First-principles data

When W(110) on Si-ended CoSi(111) (FeSi structure) is calculated with r2SCAN+rVV10, the work of separation W_sep is 4.73 J m⁻², the interfacial work of adhesion (bounded above by 2γ of the metal) is 4.73 J m⁻², the contact angle θ is 78 degrees and the equilibrium interfacial distance d0 is 1.68 Å.

We ran r2SCAN+rVV10 with HSE06 band edges on I41/amd Sn(110) on R-3m Sr3P2O8(01-15) (remark: this method failed a lab check: a barrier's change between two metals on one substrate) and found that its n-type barrier height is 3.17 eV and its p-type barrier height is 4.36 eV.

We ran r2SCAN+rVV10 on Na₂PtO₂ (010) deposited on BaHBr (001) and found that its work of separation W_sep is 0.49 J m⁻², its shortest distance across the interface is 2.92 Å and its interface dipole is -1.22 eV.

When the Al₀.₃₇₅Ga₀.₆₂₅As₀.₉₃₇₅Sb₀.₀₆₂₅/Hg₀.₁₈₇₅Zn₀.₈₁₂₅S₀.₅₆₂₅Te₀.₄₃₇₅ heterojunction on a (110) Ge substrate is calculated with HSE06 with spin–orbit coupling, the VBO (Al₀.₃₇₅Ga₀.₆₂₅As₀.₉₃₇₅Sb₀.₀₆₂₅ − Hg₀.₁₈₇₅Zn₀.₈₁₂₅S₀.₅₆₂₅Te₀.₄₃₇₅) is 0.349 eV, the calculated band gap of Al₀.₃₇₅Ga₀.₆₂₅As₀.₉₃₇₅Sb₀.₀₆₂₅ is 1.665 eV and the calculated band gap of Hg₀.₁₈₇₅Zn₀.₈₁₂₅S₀.₅₆₂₅Te₀.₄₃₇₅ is 1.660 eV.